## LiTiRhSn [F-43m]
MACE-MPA-0 (machine-learned potential) results
shear modulus (Hill average): 58.91 GPa
Young's modulus (Hill average): 156.0 GPa
elastic constant C11: 194.0 GPa
elastic constant C12: 124.2 GPa
elastic constant C44: 83.65 GPa
Poisson's ratio (Hill average): 0.324